{"compound": "LaPt2Zn", "space_group": "No. 166", "method": "DFT (r2SCAN)", "elastic stiffness constant C11 [GPa]": 174, "elastic stiffness constant C12 [GPa]": 82.6, "elastic stiffness constant C13 [GPa]": 82.8, "elastic stiffness constant C33 [GPa]": 136, "elastic stiffness constant C44 [GPa]": 34.1, "elastic stiffness constant C14 [GPa]": 3.2}
{"compound": "Ba3La", "space_group": "No. 187", "method": "DFT (r2SCAN)", "average Bader volume of Ba [Å³]": 54.9, "average Bader volume of La [Å³]": 63.8}
{"compound": "LaRhPdSn", "space_group": "No. 187", "method": "DFT (r2SCAN)", "reflectance at 450 nm [%]": 45, "reflectance at 550 nm [%]": 46, "reflectance at 633 nm [%]": 51, "reflectance at 650 nm [%]": 51}
{"compound": "Na2Tl2Se3", "space_group": "No. 12", "method": "r2SCAN+rVV10", "electron effective mass [mₑ]": 0.45}
{"compound": "Co3Al", "space_group": "No. 225", "method": "DFT (r2SCAN)", "imaginary part of the interband dielectric function at 0.5 eV": 14, "imaginary part of the interband dielectric function at 0.75 eV": 9.9, "imaginary part of the interband dielectric function at 1 eV": 24, "imaginary part of the interband dielectric function at 1.25 eV": 30, "imaginary part of the interband dielectric function at 1.5 eV": 24, "imaginary part of the interband dielectric function at 2 eV": 12}
{"compound": "Pd3Ga", "space_group": "No. 140", "method": "DFT (r2SCAN)", "imaginary part of the interband dielectric function at 3 eV": 11, "imaginary part of the interband dielectric function at 5 eV": 7.5}
{"compound": "Cs3RbV2O7", "space_group": "C2/m", "method": "DFT (r2SCAN)", "hole effective mass mh* at 10° from [100] [mₑ]": 7.1, "b-axis hole effective mass [mₑ]": 16, "effective mass of holes at 10° to the ab-plane normal [mₑ]": 41}
{"compound": "SnTcF6", "space_group": "R-3", "method": "r2SCAN shifted to the HSE06 gap", "refractive index perpendicular to the c axis at 589 nm": 1.77, "refractive index for 589 nm light polarised parallel to the c-axis": 1.81}
{"compound": "Rb2AuAs", "space_group": "No. 63", "method": "r2SCAN+rVV10", "electron effective mass along the c axis [mₑ]": 0.19, "electron effective mass along the a axis [mₑ]": 0.56, "electron effective mass along b [mₑ]": 0.75}
{"compound": "Rb2PbCuF6", "space_group": "I4/m", "method": "DFT (r2SCAN)", "electron mass m* in the basal (ab) plane [mₑ]": 6.8}
{"compound": "C12H11FO4S", "space_group": "No. 2", "method": "r2SCAN+rVV10 shifted to the HSE06 gap", "long-wavelength refractive index": 1.70, "electronic dielectric constant": 2.90, "refractive index at 589 nm": 1.74, "static electronic birefringence": 0.262, "birefringence at 589 nm": 0.303, "Abbe coefficient": 25}
{"compound": "Zr5CuPb3", "space_group": "No. 193", "method": "DFT (r2SCAN)", "wavelength of the reflectance dip [nm]": 690, "minimum reflectance of the dip [%]": 45}